First-principles data

1. 4H-silicon carbide, W substituting for Si (WSi), most stable configuration of each charge state: HSE06 (remark: not checked against measurements) Fermi level above EV at which the stable charge state changes between +2 and +1, for a hydrostatic volume change of -1.5% 1.038 eV, Fermi level above EV at which the stable charge state changes between +2 and +1, for a hydrostatic volume change of +1.5% 0.997 eV, (+2/+1) charge transition level above the VBM at -2% biaxial strain in the (001) plane 0.984 eV, (+2/+1) charge transition level above the VBM at +2% biaxial strain in the (001) plane 0.889 eV, (+2/+1) charge transition level above the VBM at -1% strain under uniaxial stress along [100], most favorable defect orientation 0.940 eV, (+2/+1) charge transition level above the VBM at +1% strain under uniaxial stress along [100], most favorable defect orientation 0.960 eV
2. β-silicon nitride, Mg substituting for Si (MgSi), most stable configuration of each charge state: HSE06 (remark: the supercell may bias an open shell's anisotropy; not checked against measurements) Fermi level above EV at which the stable charge state changes between 0 and -1, for a hydrostatic volume change of -1.5% 0.532 eV, Fermi level above EV at which the stable charge state changes between 0 and -1, for a hydrostatic volume change of +1.5% 0.550 eV, (0/-1) charge transition level above the VBM at -2% biaxial strain in the (001) plane 0.516 eV, (0/-1) charge transition level above the VBM at +2% biaxial strain in the (001) plane 0.558 eV, (0/-1) charge transition level above the VBM at -1% strain under uniaxial stress along [100], most favorable defect orientation 0.554 eV, (0/-1) charge transition level above the VBM at +1% strain under uniaxial stress along [100], most favorable defect orientation 0.584 eV
3. silicon, Cu–Zn complex (Cu(i)–Zn(Si)), most stable configuration of each charge state: HSE06 Fermi level above EV at which the stable charge state changes between 0 and -1, for a hydrostatic volume change of -1.5% 0.362 eV, Fermi level above EV at which the stable charge state changes between 0 and -1, for a hydrostatic volume change of +1.5% 0.377 eV, (0/-1) transition level above the valence band maximum under -2% biaxial (001) in-plane strain, for the lowest-energy orientation 0.339 eV, (0/-1) transition level above the valence band maximum under +2% biaxial (001) in-plane strain, for the lowest-energy orientation 0.271 eV, (0/-1) charge transition level above the VBM at -1% strain under uniaxial stress along [110], most favorable defect orientation 0.343 eV, (0/-1) charge transition level above the VBM at +1% strain under uniaxial stress along [110], most favorable defect orientation 0.352 eV